Computed values

When K2P4O11 (C2) is calculated with DFT-PBEsol, the crystal density is 2.26 g/cc.
When RbMn2Cl5 (P6/mmm, hexagonal) is calculated with r²SCAN+U, the site magnetic moment (max.) is 4.36 μB, the saturation magnetization is 0.00 T and the energy of the lowest non-ferromagnetic order relative to the ferromagnetic state is -44 meV per magnetic atom.
When LiFeCr4S8 (F-43m) is calculated with DFT (r2SCAN), the crystal density is 3.51 g/cc, the energy above the lowest-energy combination of other phases is -19 meV per atom and the E_coh per atom is 4.18 eV/atom.
We ran hybrid DFT (HSE06) on Pt2SeBr2 (C2/c) and found that its calculated band gap Eg is 1.79 eV.